Q: What does r2SCAN+rVV10 give for NF3 adsorbed on bare Ge(100), with buckled dimers (p(2×2)) (coverage 0.78 per nm², intact) (remark: at best metastable, as a reacted form is lower in r2SCAN+rVV10)?
A: The min. d(N–Ge), adsorbate N to surface Ge is 2.57 Å and the maximum change in F–N bond length upon adsorption is -0.010 Å.